Computed values

- Pmc21 AlInN2 (110) [wurtzite (10-10)] on R-3m Sr2NBr (0001): r2SCAN+rVV10 work of interfacial separation 0.322 J m-2, shortest film–substrate distance 2.90 angstrom, dipole potential step across the interface 0.527 eV
- P21/c Ca3WO6 (10-1) grown on Fd-3m Ge (110), coincidence cell 2: r2SCAN+rVV10 with HSE06 band edges valence-band offset (film minus the substrate) -4.00 eV, conduction-band offset (film minus the substrate) -0.0511 eV